First-principles data

When the reaction Ru(acac)3* + O* → Ru(acac)2* + CH3C(O)2CHC(CH3)O* on Ru(0001) (acac: acetylacetonate) is calculated with optB88-vdW//rev-vdW-DF2 (remark: this method puts whole depositions too far uphill; an adsorbed state has a lower form, perhaps behind a barrier), the surface reaction energy ΔE, each adsorbate in its own cell is -0.48 eV.